Computed values

compound & functional & remark & result \\
\hline
trigonal SnS₂ (0001) on hexagonal ZnO (0001)B, fit 2 & r2SCAN+rVV10 & - & work of separation 0.635 J/m²; shortest distance across 2.27 Å \\
Pca21 ZrO2(210) on P63mc ZnO(11-20) & r2SCAN+rVV10 & - & work of separation 1.51 J/m²; shortest distance across 1.97 Å; interface dipole 0.303 eV \\
P-3m1 NiTe2(0001) on Fm-3m Au(111) & r2SCAN+rVV10 & - & work of separation 1.21 J/m²; shortest distance across 2.76 Å; contact potential -0.567 eV \\
monoclinic ZnWO₄ (110) on cubic BaSnO₃ (110) & r2SCAN+rVV10 & - & work of separation 1.49 J/m²; shortest distance across 1.84 Å; interface dipole 1.72 eV \\
trigonal Sb₂Te (0001) on orthorhombic Ca₂SnO₄ (010) & r2SCAN+rVV10 & - & shortest distance across 2.13 Å; interface dipole 1.77 eV \\
fcc Pd (100)/orthorhombic K₂Se₃ (110) interface, fit 3 & r2SCAN+rVV10 with HSE06 band edges & this method failed a lab check: a barrier's change between two metals on one substrate & electron barrier 0.892 eV; hole barrier 0.591 eV \\
Pt₂Si on an InGaP₂ (001) substrate & r2SCAN with HSE06 band edges & this method failed a lab check: a barrier's change between two contacts on one III–V crystal; this method failed a lab check: a barrier's change between two nitrides or other such compounds on Si or Ge & electron barrier 1.22 eV; hole barrier 0.509 eV \\
1L PbI₂ supported on TiSe₂ & r2SCAN+rVV10 & - & unrelaxed work of separation 0.195 J/m²; spacing 3.54 Å; work function of the contact 5.51 eV; change of vacuum level on adding the sheet -0.139 eV \\